| Crystal | Symmetry | System | Method | Remark | Result |
|---|---|---|---|---|---|
| Ta2WAu | P4/nmm | (110) surface | DFT-r2SCAN | on (110), next to Ta and W | dissociative chemisorption energy of H2O with fragments on neighbouring sites at the r²SCAN level -2.82 eV |
| SrLa2O4 | #63 | - | DFT-r2SCAN | - | volume per atom 17 Å^3/atom |
| Tm6Ni13Zn3 | R-3m | - | DFT-r2SCAN | - | E_f -0.4 eV atom⁻¹ |
| Sr5Sc2Nb3Te5 | #139 | - | DFT-PBEsol | - | bulk elastic modulus 44 GPa |
| V9N4 | R-3m | - | DFT-r2SCAN | - | G 112 GPa; elastic modulus 295 GPa |
| ScHfVAl3 | #160 | - | DFT-r2SCAN | - | maximum local moment m_max 1.97 Bohr magnetons; magnetisation μ0M 0.00 T; absolute spin polarisation at the Fermi level 0.00 %; energy by which FM order is favored over the best competing order -193 meV per magnetic atom |
| Be2GeSiN4 | Pmn21 | - | DFT-r2SCAN | - | bulk elastic modulus 227 GPa |
| MnGa3 | #136 | - | DFT-r2SCAN | - | ρ 6.61 g/cc; signed distance to the hull of all other phases (positive above) 66 meV/atom; cohesive energy (E_coh) 3.03 eV atom⁻¹; density of states at the Fermi level 0.14 per eV per atom |